{"formula": "WTi₆O₃", "sg": "#194", "xc": "r²SCAN", "net magnetization [μB/atom]": 0.00}
{"formula": "PtPdBa₂", "sg": "#164", "xc": "r²SCAN", "net magnetization [μB/atom]": 0.00}
{"formula": "Ca₃GeSe₂S₂", "sg": "#9", "xc": "r2SCAN+rVV10", "net magnetization [μB/atom]": 0.00}
{"formula": "Au₂PdBa₂", "sg": "#63", "xc": "r²SCAN", "net magnetization [μB/atom]": 0.00}
{"formula": "CaSb3S3Br5", "sg": "Pm", "xc": "r2SCAN+rVV10", "net magnetization [μB/atom]": 0.00}
{"formula": "Sn₈Ga₆Cd₂CuCsTe₈", "sg": "#166", "xc": "r2SCAN+rVV10", "net magnetization [μB/atom]": 0.00}
{"formula": "Ba₉Sb₂Te₆", "sg": "#162", "xc": "r2SCAN+rVV10", "net magnetization [μB/atom]": 0.00}
{"formula": "Sn₃Sr₂Ba₂O₁₀", "sg": "#64", "xc": "r2SCAN+rVV10", "net magnetization [μB/atom]": 0.00}
{"formula": "HfCs₂O₃", "sg": "#64", "xc": "r2SCAN+rVV10", "net magnetization [μB/atom]": 0.00}
{"formula": "CdIn2Se4", "sg": "P4122", "xc": "r2SCAN+rVV10", "net magnetization [μB/atom]": 0.00}
{"formula": "Bi₇NiZr₃", "sg": "#62", "xc": "r²SCAN", "net magnetization [μB/atom]": 0.00}
{"formula": "TiSi₃₁", "sg": "#217", "xc": "r²SCAN", "net magnetization [μB/atom]": 0.00}
{"formula": "PbF3", "sg": "P-31c", "xc": "HSE06+D3", "net magnetization [μB/atom]": 0.00}
{"formula": "Nb₆TiSe₁₃", "sg": "#11", "xc": "r2SCAN+rVV10", "remark": "the magnetic order is undecided", "net magnetization [μB/atom]": 0.00}
{"formula": "Sn₈PdZn₁₅O₃₂", "sg": "#12", "xc": "HSEsol", "net magnetization [μB/atom]": 0.00}
{"formula": "Ir₅Y₄", "sg": "#194", "xc": "r²SCAN", "remark": "the magnetic order is undecided", "net magnetization [μB/atom]": 0.00}